CsGaSe3 [P21/c], As on Se's site, site 4e at 0.05 0.68 0.86 by HSE06 => transition level above valence band (+1/0) 0.89 eV, transition level below conduction band (+1/0) 1.84 eV, transition level above valence band (0/-1) 0.95 eV, transition level below conduction band (0/-1) 1.78 eV
Sc3ZrSb4 [Cmmm, No. 65], (010) surface, terminated by Sc2Sb2 over ScZrSb2 by r2SCAN+rVV10 => work function 4.0 eV
monoclinic HfO2 [P21/c], Nb on Hf's site next to a vacancy of Hf by r2SCAN (remark: Nb_Hf–v_Hf can rearrange into a lower defect) => lowest energy found relative to the nearest pair (charge -3, 4.54 Å apart) 0.75 eV
BaNi2(AsO4)2 [R-3, No. 148], (01-15) surface, terminated by O over O, from the bulk band edges by r2SCAN+U => ionization energy 7.7 eV
Cs2BeF4 [P2_1/c, No. 14] by r2SCAN => nearest neighbours (Be–F) 1.55 Å, nearest neighbours (Cs–F) 2.92 Å
MgCd4S5 [R3m, No. 160], lithium atom occupying a cadmium lattice site, Wyckoff position 3a at (0, 0, 0.8), chemical potentials most favourable to the defect by r2SCAN+rVV10 with HSE06 band edges => formation energy with Fermi level in mid gap 0.34 eV
SnS2 [Fd-3m, No. 227], neutral vacancy on the tin sublattice, Sn-rich regime by r2SCAN => change of net moment 0.0 μB
Al2Se3 [Cc, No. 9], electron trapped by its own lattice distortion by r2SCAN+rVV10 (remark: no self-trapped carrier was found) => trapping energy 0.00 eV
Fe2NiSi [F-43m, No. 216], (111) surface, terminated by a half layer of Ni over Fe and, on the other side, terminated by a half layer of Ni over Si by r2SCAN => mean surface energy 2.51 J/m², mean tensile surface stress averaged over directions 2.5 N/m
TiAs2O7 [C2/c, No. 15], interstitial hydrogen by r2SCAN with HSE06 band edges => transition level above valence band (+1/0) 3.80 eV, transition level below conduction band (+1/0) 0.78 eV
B20 PtAl [P213], (111) surface, ending in Al over 3 Pt by r2SCAN => work function 4.7 eV
CaInF5 [C2/c, No. 15], vacancy on the fluorine sublattice, Wyckoff site 8f, x = 0.24, y = 0.03, z = 0.63 by r2SCAN with HSE06 band edges (remark: further charges may be stable) => zero phonon line (hole capture at charge 0) 5.53 eV, relaxation energy (hole capture at charge 0) 2.41 eV, mean phonon energy (hole capture at charge 0) 39 meV, lower bound on the Huang Rhys factor (hole capture at charge 0) 61.7, classical barrier to nonradiative capture (hole capture at charge 0) 1.01 eV, emission peak if radiative (hole capture at charge 0) 3.12 eV